Calculated properties

- Ba$_{2}$S$_{3}$Se$_{2}$Si (Cm): PBEsol hole effective mass (harmonic mean over directions) 0.934 m_0
- MoO$_{11}$Ta$_{2}$W (R3m), 2D sheet, N = 2 layers: optB88-vdW (remark: doubtful) hole effective mass (harmonic mean over directions) 1.623 m_0
- Br$_{2}$Cl$_{2}$GaOTa (P1): r2SCAN+rVV10 hole effective mass (harmonic mean over directions) 0.726 m_0
- gold monoiodide (C2/m): PBEsol+D3(BJ) (remark: doubtful) hole effective mass (harmonic mean over directions) 0.245 m_0
- Cd$_{3}$HgS$_{5}$Zn (R3m): r2SCAN hole effective mass (harmonic mean over directions) 0.353 m_0
- O$_{15}$Sr$_{5}$V$_{4}$ (P$\bar{3}$m1): PBEsol hole effective mass (harmonic mean over directions) 1.645 m_0
- BeCMg (F$\bar{4}$3m): SG4 hole effective mass (harmonic mean over directions) 0.406 m_0, enthalpy of mixing ΔH$_{mix}$ from the Fm$\bar{3}$m end members Mg$_{2}$C and Be$_{2}$C 246.4 meV/atom
- Bi$_{2}$CaF$_{8}$ (I4/mmm): r2SCAN (remark: doubtful) hole effective mass (harmonic mean over directions) 3.782 m_0
- Sc2CrF8 (C2/m): PBEsol+U (remark: doubtful) hole effective mass (harmonic mean over directions) 2.768 m_0
- HfS$_{4}$Se$_{2}$Sn$_{2}$ (C2/m), 2D sheet, layer number N = 1: rVV10 hole effective mass (harmonic mean over directions) 0.228 m_0
- Y4Cu4O4SeS3 (I4mm): r2SCAN hole effective mass (harmonic mean over directions) 0.831 m_0, enthalpy of mixing ΔH$_{mix}$ from the P4/nmm end members YCuOSe and YCuOS 1.521 meV/atom
- monoclinic Ga3TeSeS (Cm), two-dimensional (2D) nanosheet, layer count 1: r2SCAN+D3(BJ) hole effective mass (harmonic mean over directions) 0.227 m_0